According to PET-MAD-S 1.6 (machine-learned potential), BiNb2Ge2Sb (space group P4mm) has a C44 of 91.54 GPa, a ν (Hill average) of 0.209, a longitudinal sound velocity vl (polycrystalline) of 4.816 km/s, an aggregate shear-wave velocity VS of 2.920 km/s and a ΘD (elastic) of 355.3 K.
According to GGA-PBE, BiInO4 (space group #63) (remark: doubtful: it includes the strain energy of another functional's geometry) has a formation energy per atom of -0.89 eV per atom.
According to PET-OMAD-S (machine-learned potential), RuMo (space group #187) ((0001)-plane biaxial strain: +1.2%) has an E_strained − E_unstrained of 6.186 meV per atom and a mean in-plane stress (negative in compression) of 5.233 GPa.
At the GGA-PBEsol level, Sn2Mo (space group #180) ((0001)-plane biaxial strain: +1.6%) shows a lowest optical-branch frequency at the BZ center (negative for an imaginary mode) of 81.92 cm⁻¹.
At the LDA level, CdMgPI (space group #156) ((0001)-plane biaxial strain: -1%) shows a theoretical lowest direct band-gap energy E_dir of 0.325 eV.
At the GGA-PBE level, BiKTe2 (space group #166) shows a formation energy per atom of -0.63 eV per atom.
At the PET-MAD-S 1.6 (machine-learned potential) level, In4AlGaAs2Sb4 (space group Cm) (-0.5% biaxial strain in the (010) plane) shows an atomic volume of 30.4 A^3/atom.
At the PET-MAD-S 1.6 (machine-learned potential) level, Zr5SrBa4O15 (space group #65) ((001)-plane biaxial strain: +0.75%) shows an atomic volume of 14.9 A^3/atom.